Computed values

LDA predicts that LaCrC2 in Amm2 (at 8 GPa) has a theoretical electronic band gap of 0.00 eV.

HSE06 gives rhombohedral Fe₃TiHfP₂ in R3m a theoretical electronic band gap of 1.68 eV.

HSE06 gives orthorhombic VSr₃N₃ in Cmcm a theoretical electronic band gap of 1.84 eV.

HSE06 gives tetragonal MnRb₂CsO₄ in I4̄2m (P = 1.5 GPa) a theoretical electronic band gap of 3.78 eV.